{"formula": "bare Mo(110) versus amorphous Ta2O5 with 4.7 OH per nm²", "case": "initial uptake of MoO2Cl2 after the inhibitor butylphosphonic acid (100 Pa; a full layer wherever it stays), precursor at 10 Pa", "xc": "transition-state theory on r2SCAN+rVV10 (no better than guessing on published processes)", "remark": "this method missed its lab check on sticking probabilities; first steps on ideal surfaces, not a film's selectivity; one patch of a glass that a learned potential made; the slab has a lower form; this approach missed its lab check on selectivity", "lg of the substrate-to-substrate uptake rate ratio, Mo(110) divided by Ta2O5, T = 250 °C": -13.8}